Computed values

[r2SCAN molecular dynamics] (2×1)-reconstructed Si(100) surface with one H per dimer atom, to which 5.1 HCl per nm² are then added, recoil ejection of H from the surface, kick along the outward normal to the H atom, which has 1 H-Si bond to the surface and lies 1.55 Å below the highest atom, 1.18 nm² cell at 0 K, one trajectory after a recoil of 4.123 eV: atomic-sphere magnetic moment of the H at t = 1.98 fs = 0.00 Bohr magnetons, atomic-sphere magnetic moment of the H at t = 4.31 fs = 0.00 Bohr magnetons, atomic-sphere magnetic moment of the H at t = 7.44 fs = 0.25 Bohr magnetons, atomic-sphere magnetic moment of the H at t = 12.57 fs = 0.33 Bohr magnetons, atomic-sphere magnetic moment of the H at t = 25.32 fs = 0.37 Bohr magnetons, atomic-sphere magnetic moment of the H at t = 62.42 fs = 0.38 Bohr magnetons